[PET-OMat-S (machine-learned potential)] Zr2TaSe6 [P-1, no. 2], As(Se) (next to 2 Ta and 1 Zr), sublattice concentration 1/24 (remark: doubtful: it includes the strain energy of another functional's geometry): substitution energy = 1.20 eV
[HSE06] CaV2O5 [P21/m, no. 11], Cd(V), sublattice concentration 1/8: substitution energy = 6.38 eV
[HSE06] TiSi2 [P3212, no. 153], Sn(Si), sublattice concentration 1/18: substitution energy = 1.36 eV
[SevenNet-l3i5 (machine-learned potential)] CaGe2O5 [P-1], Cu substituting for Ge (site 3 of 3), 1 in 8: substitution energy = 5.61 eV
[PET-MAD-S 1.6 (machine-learned potential)] Cd4Zn2STe5 [P1, no. 1], Mg(Zn) (site 1 of 2), sublattice concentration 1/6: substitution energy = -1.03 eV
[SevenNet-l3i5 (machine-learned potential)] M'-YTaO4 [P2/c, no. 13], Na(Y), sublattice concentration 1/4: substitution energy = 8.96 eV
[HSE06] ZrSi2 [C2/c, no. 15], Zn(Si) (next to 2 Si and 6 Zr), sublattice concentration 1/20: substitution energy = 0.34 eV
[optB88-vdW] Nb4VC5 [C2/m, no. 12], S(C) (next to 4 Nb and 2 V), sublattice concentration 1/15 (remark: doubtful: it includes the strain energy of another functional's geometry): substitution energy = -0.25 eV
[GGA-PBEsol] Ruddlesden-Popper Ba2SnO4 [I4/mmm, no. 139], Pd(Sn), sublattice concentration 1/5 (remark: doubtful: two programs disagree under PBEsol): substitution energy = 3.93 eV
[GGA-PBEsol] ScRh4Ga3 [R-3m], Pd substituting for Rh (8-fold site), 1 in 16: substitution energy = 0.43 eV
[GGA-PBEsol] CsKMgPb [Ama2], Ba substituting for K, 1 in 8: substitution energy = -0.33 eV
[PBEsol+D3(BJ)] Na3TeF [Pm-3m, no. 221], S(Te), sublattice concentration 1/8: substitution energy = -0.45 eV
[r²SCAN+rVV10] CdHgTe2 [I-42d], Pb substituting for Cd, 1 in 8 (remark: doubtful): substitution energy = 0.87 eV
[r²SCAN] Pt7In3 [P-1, no. 2], Ni(Pt) (site 1 of 4), sublattice concentration 1/21: substitution energy = 0.49 eV
[r²SCAN] A-type Y2O3 [P-3m1], Na substituting for Y, 1 in 18: substitution energy = 9.24 eV
[GGA-PBEsol] MgPtIn4 [I4/mcm, no. 140], Co(Pt), sublattice concentration 1/4 (remark: doubtful): substitution energy = 1.79 eV